r2SCAN meta-GGA predicts that Ca3ZnIn3 (space group C2/m, No. 12) has an avg. Bader vol. (Ca) of 16.4 Å^3, an avg. Bader vol. (Zn) of 25.0 Å^3 and an avg. Bader vol. (In) of 40.6 Å^3.

r2SCAN meta-GGA predicts that Y2RhZn (space group P4/mmm, No. 123) has an avg. Bader vol. (Y) of 16.0 Å^3, an avg. Bader vol. (Rh) of 27.5 Å^3 and an avg. Bader vol. (Zn) of 25.7 Å^3.

r2SCAN+rVV10 gives MgSb2F12 (magnesium hexafluoroantimonate) (space group C2, No. 5) an avg. Bader vol. (Mg) of 4.6 Å^3, an avg. Bader vol. (Sb) of 8.2 Å^3 and an avg. Bader vol. (F) of 14.0 Å^3.

r2SCAN meta-GGA predicts that AcZnSnH (space group P3m1, No. 156) has an avg. Bader vol. (Ac) of 26.4 Å^3, an avg. Bader vol. (Zn) of 17.3 Å^3, an avg. Bader vol. (Sn) of 34.1 Å^3 and an avg. Bader vol. (H) of 8.3 Å^3.

r2SCAN meta-GGA predicts that CaYCu2 (space group Fm-3m, No. 225) has an avg. Bader vol. (Ca) of 13.8 Å^3, an avg. Bader vol. (Y) of 17.7 Å^3 and an avg. Bader vol. (Cu) of 26.3 Å^3.

r2SCAN+rVV10 predicts that SnH6C2OSF2 (space group P-1) has an avg. Bader vol. (Sn) of 27.0 Å^3, an avg. Bader vol. (H) of 6.0 Å^3, an avg. Bader vol. (C) of 11.3 Å^3, an avg. Bader vol. (O) of 15.9 Å^3, an avg. Bader vol. (S) of 15.3 Å^3 and an avg. Bader vol. (F) of 15.2 Å^3.

r2SCAN meta-GGA gives AcRh2Si (space group Cmcm) an avg. Bader vol. (Ac) of 23.1 Å^3, an avg. Bader vol. (Rh) of 21.4 Å^3 and an avg. Bader vol. (Si) of 13.2 Å^3.

r2SCAN meta-GGA gives CaNi6Sb4 (space group P-6m2, No. 187) an avg. Bader vol. (Ca) of 13.2 Å^3, an avg. Bader vol. (Ni) of 13.5 Å^3 and an avg. Bader vol. (Sb) of 21.7 Å^3.

r2SCAN meta-GGA gives Rb2GdYO4 (space group P-3m1, No. 164) an avg. Bader vol. (Rb) of 23.2 Å^3, an avg. Bader vol. (Gd) of 14.9 Å^3, an avg. Bader vol. (Y) of 13.0 Å^3 and an avg. Bader vol. (O) of 16.2 Å^3.

r2SCAN meta-GGA gives Li4Ca5Pt4 (space group I4/m) an avg. Bader vol. (Li) of 3.9 Å^3, an avg. Bader vol. (Ca) of 15.2 Å^3 and an avg. Bader vol. (Pt) of 45.7 Å^3.

r2SCAN+rVV10 gives C9H4S4 (space group C2/c, No. 15) an avg. Bader vol. (C) of 10.6 Å^3, an avg. Bader vol. (H) of 6.8 Å^3 and an avg. Bader vol. (S) of 25.8 Å^3.

r2SCAN+rVV10 gives LiTlThTe3 (space group Cmcm) an avg. Bader vol. (Li) of 3.8 Å^3, an avg. Bader vol. (Tl) of 32.4 Å^3, an avg. Bader vol. (Th) of 24.0 Å^3 and an avg. Bader vol. (Te) of 46.2 Å^3.

r2SCAN meta-GGA gives Ba2PrRuO6 (space group Fm-3m, No. 225) an avg. Bader vol. (Ba) of 23.8 Å^3, an avg. Bader vol. (Pr) of 16.0 Å^3, an avg. Bader vol. (Ru) of 9.6 Å^3 and an avg. Bader vol. (O) of 13.9 Å^3.

r2SCAN+U+rVV10 predicts that In3CrCl6 (space group R-3c) has an avg. Bader vol. (In) of 29.0 Å^3, an avg. Bader vol. (Cr) of 9.2 Å^3 and an avg. Bader vol. (Cl) of 29.4 Å^3.

r2SCAN meta-GGA predicts that CrMnSi2 (space group P21) has an avg. Bader vol. (Cr) of 10.2 Å^3, an avg. Bader vol. (Mn) of 10.9 Å^3 and an avg. Bader vol. (Si) of 13.2 Å^3.

r2SCAN meta-GGA gives HfPd5Si (space group P4/mmm, No. 123) an avg. Bader vol. (Hf) of 12.4 Å^3, an avg. Bader vol. (Pd) of 17.2 Å^3 and an avg. Bader vol. (Si) of 10.6 Å^3.

r2SCAN meta-GGA gives IrO3 (space group P6322) an avg. Bader vol. (Ir) of 10.3 Å^3 and an avg. Bader vol. (O) of 10.5 Å^3.

r2SCAN meta-GGA predicts that SrAuScSe3 (space group C2/m, No. 12) has an avg. Bader vol. (Sr) of 19.0 Å^3, an avg. Bader vol. (Au) of 24.8 Å^3, an avg. Bader vol. (Sc) of 11.1 Å^3 and an avg. Bader vol. (Se) of 30.6 Å^3.

r2SCAN meta-GGA gives La3Ni3Cu (space group Cmcm, No. 63) an avg. Bader vol. (La) of 23.2 Å^3, an avg. Bader vol. (Ni) of 18.5 Å^3 and an avg. Bader vol. (Cu) of 18.0 Å^3.

r2SCAN+U gives Na2Mn2Fe(PO4)3 (space group C2, No. 5) an avg. Bader vol. (Na) of 8.6 Å^3, an avg. Bader vol. (Mn) of 10.1 Å^3, an avg. Bader vol. (Fe) of 7.9 Å^3, an avg. Bader vol. (P) of 2.8 Å^3 and an avg. Bader vol. (O) of 14.3 Å^3.

r2SCAN+rVV10 gives NaLi2LaBr6 (space group R3) an avg. Bader vol. (Na) of 9.8 Å^3, an avg. Bader vol. (Li) of 4.0 Å^3, an avg. Bader vol. (La) of 22.1 Å^3 and an avg. Bader vol. (Br) of 39.9 Å^3.

r2SCAN+rVV10 gives C18H10ClN3O3 (space group P-1) an avg. Bader vol. (C) of 9.4 Å^3, an avg. Bader vol. (H) of 6.1 Å^3, an avg. Bader vol. (O) of 15.3 Å^3, an avg. Bader vol. (N) of 19.9 Å^3 and an avg. Bader vol. (Cl) of 29.5 Å^3.

r2SCAN meta-GGA predicts that CaLaMgTaO6 (space group Pc, No. 7) has an avg. Bader vol. (Ca) of 11.8 Å^3, an avg. Bader vol. (La) of 17.5 Å^3, an avg. Bader vol. (Mg) of 4.5 Å^3, an avg. Bader vol. (Ta) of 8.8 Å^3 and an avg. Bader vol. (O) of 13.4 Å^3.

r2SCAN meta-GGA predicts that LiAgS (space group Cmme, No. 67) has an avg. Bader vol. (Li) of 3.6 Å^3, an avg. Bader vol. (Ag) of 22.8 Å^3 and an avg. Bader vol. (S) of 30.7 Å^3.

r2SCAN meta-GGA predicts that Mn2Co3Ge (space group P-3m1, No. 164) has an avg. Bader vol. (Mn) of 10.2 Å^3, an avg. Bader vol. (Co) of 11.8 Å^3 and an avg. Bader vol. (Ge) of 13.2 Å^3.

r2SCAN+U predicts that CaNiF4 (space group C2/c, No. 15) has an avg. Bader vol. (Ca) of 11.3 Å^3, an avg. Bader vol. (Ni) of 9.2 Å^3 and an avg. Bader vol. (F) of 13.5 Å^3.

r2SCAN+rVV10 gives RaSb (space group P-62m) an avg. Bader vol. (Ra) of 37.7 Å^3 and an avg. Bader vol. (Sb) of 55.2 Å^3.

r2SCAN+U predicts that Ce2SCl4 (space group C2/c) has an avg. Bader vol. (Ce) of 19.6 Å^3, an avg. Bader vol. (S) of 27.2 Å^3 and an avg. Bader vol. (Cl) of 28.8 Å^3.

r2SCAN meta-GGA gives EuBi2O4I (space group P4/mmm) an avg. Bader vol. (Eu) of 14.7 Å^3, an avg. Bader vol. (Bi) of 20.6 Å^3, an avg. Bader vol. (O) of 13.7 Å^3 and an avg. Bader vol. (I) of 40.5 Å^3.

r2SCAN meta-GGA predicts that Sm2(CN2)NCl (space group Cmmm, No. 65) has an avg. Bader vol. (Sm) of 17.0 Å^3, an avg. Bader vol. (C) of 6.3 Å^3, an avg. Bader vol. (N) of 15.8 Å^3 and an avg. Bader vol. (Cl) of 28.4 Å^3.

r2SCAN meta-GGA gives Rb2Mo(IO3)6 (space group R-3, No. 148) an avg. Bader vol. (Rb) of 24.8 Å^3, an avg. Bader vol. (Mo) of 10.4 Å^3, an avg. Bader vol. (I) of 16.9 Å^3 and an avg. Bader vol. (O) of 15.5 Å^3.

r2SCAN+rVV10 gives Sb2TeSe2 (space group R-3m, No. 166) an avg. Bader vol. (Sb) of 23.7 Å^3, an avg. Bader vol. (Te) of 33.3 Å^3 and an avg. Bader vol. (Se) of 32.1 Å^3.